Within r2SCAN-D4//ωB97X-D3(BJ), dissociative ionization of gas-phase VOBr$_2$ by electron impact to give VOBr⁺ + Br + 2e⁻ (remark: not checked against measurements) is found to have a thermochemical threshold energy at 0 K of 12.20 eV.
Within PBEsol ΔSCF on HSE06 geometries, an O atom (bonded to 1 Si at 1.63 Å and 1 Hf at 1.97 Å with an angle of 137°; bonded to the added Hf; 2.4 Å into the amorphous SiO2 from the interface) at interstitial Hf (charge +2; 1.0 Å into the amorphous SiO2 from the interface) in a stack of monoclinic HfO2(001) on amorphous SiO2 (remark: atoms' shifts narrowly missed their lab check; one small model of the interface; includes a wider rearrangement of the stack; atoms move off their sites; includes this model's interface dipole) is found to have a core-level O 1s binding-energy shift (relative to the mean line inside the monoclinic HfO2 without the defect) of 1.00 eV, an initial-state part of the O 1s shift (relative to the mean line inside the monoclinic HfO2 without the defect) of 0.55 eV and a final-state (screening) part of the O 1s shift (relative to the mean line inside the monoclinic HfO2 without the defect) of 0.45 eV.
HfCl4 adsorbed on a full inhibitor layer of 2,2,6,6-tetramethyl-3,5-heptanedione (enol) (bound by Hthd → C11H19O2* + ½ H2; 1.3 per nm²) on pristine W(110) (slab cell with a surface area of 1.48 nm²) was studied in rev-vdW-DF2//r2SCAN+rVV10 (remark: not checked against measurements; it binds more strongly between the inhibitors), where its molecular adsorption energy (negative if bound) equals -0.46 eV.
solid Zn(tmeda)(C3H9SiTe)2 (C3H9SiTe has SMILES C[Si](C)(C)[Te-]) (P21/c molecular crystal, primitive cell of 4 formula units, disorder represented by an ordered model) was studied in rev-vdW-DF2, where its density equals 1.684 g/cm³ and its lattice constant along the unique axis equals 14.655 Å.